First-principles data

Q: What does r²SCAN+rVV10 give for 2H-MoTe2 (monolayer, free-standing), defect: NH_Te?
A: The stable charge state at midgap Fermi level is 0.00 e.

Task: estimate the rev-vdW-DF2 result for substitutional defect In_Mo in an unsupported 2H-MoS2 sheet one monolayer thick.
Answer: stable charge state at midgap Fermi level 0.00 e

Q: What does r²SCAN+rVV10 give for Ti adsorbed on a freestanding phosphorene monolayer?
A: The stable charge state at midgap Fermi level is 0.00 e.

Q: What does dielectric-dependent range-separated hybrid r²SCAN give for substitutional W on the Se sublattice next to an adjacent V_Se in the same Se sublayer of unsupported monolayer 2H-WSe2?
A: The stable charge state at midgap Fermi level is 0.00 e, the most positive thermodynamically stable charge is 1 e and the most negative stable charge state is -1 e.

Q: What does HSE06 give for an adatom of Li on free-standing monolayer 2H-MoSe2?
A: The stable charge state at midgap Fermi level is 1 e, the most positive thermodynamically stable charge is 1 e and the most negative stable charge state is 0.00 e.

Q: What does dielectric-dependent range-separated hybrid r²SCAN give for gallium substituting for germanium in a free-standing black-phosphorus-like puckered GeS monolayer?
A: The stable charge state at midgap Fermi level is 0.00 e, the most positive thermodynamically stable charge is 1 e and the most negative stable charge state is -1 e.

Q: What does HSE06 give for O on Sb's site in free-standing monolayer antimonene (buckled honeycomb) (remark: a charge is only barely stable)?
A: The stable charge state at midgap Fermi level is 0.00 e, the most positive thermodynamically stable charge is 1 e and the most negative stable charge state is -1 e.

Task: estimate the HSE06 result for O on B's site beside Cl on N's site in free-standing monolayer h-BN.
Answer: stable charge state at midgap Fermi level 0.00 e, most positive thermodynamically stable charge 1 e and most negative stable charge state -1 e

Task: estimate the dielectric-dependent range-separated hybrid r²SCAN result for Nb on W's site in free-standing monolayer WS2 (2H) under 2% biaxial compression.
Answer: stable charge state at midgap Fermi level -1 e, most positive thermodynamically stable charge 0.00 e and most negative stable charge state -1 e

Q: What does HSE06 give for the Se adatom defect in free-standing monolayer InSe?
A: The stable charge state at midgap Fermi level is 0.00 e, the most positive thermodynamically stable charge is 1 e and the most negative stable charge state is 0.00 e.

Q: What does dielectric-dependent range-separated hybrid r²SCAN give for C on O's site in free-standing monolayer SnO (remark: a further charge may be stable)?
A: The stable charge state at midgap Fermi level is -1 e, the most positive thermodynamically stable charge is 2 e and the most negative stable charge state is -2 e.

Task: estimate the rev-vdW-DF2 result for Se monovacancy in a freestanding 1T-phase PtSe2 monolayer.
Answer: stable charge state at midgap Fermi level 0.00 e